Calculations on AgAu2Zn4 (#166) with r2SCAN meta-GGA yield a bulk resistivity at room temperature of 10 μΩ·cm.

Calculations on ordered LaGa0.5Al0.5 (#160) with r2SCAN+D3(BJ) yield a single-crystal elastic constant C13 of 26.28 GPa, a single-crystal elastic constant C33 of 44.45 GPa, a single-crystal elastic constant C44 of 15.37 GPa, an isotropic Poisson ratio (VRH) of 0.287, a polycrystalline longitudinal elastic wave velocity v_l of 3.018 km/s and a v_t (polycrystal) of 1.650 km/s.